Calculated properties

Na2Mg7Sn2As8 [P-4m2]
functional: hybrid DFT (HSE06)
calculated least direct gap: 0.95 eV

Re3GeAs6 [I4/mmm]
functional: hybrid DFT (HSE06)
calculated least direct gap: 0.71 eV

Na6Zn3Si3Se8S4 [I-42m]
functional: hybrid DFT (HSE06)
calculated least direct gap: 3.28 eV

monoclinic NiP2 [C2/c]
functional: hybrid DFT (HSE06)
calculated least direct gap: 1.44 eV
experiment: optical gap 0.73 eV (300 K, direct)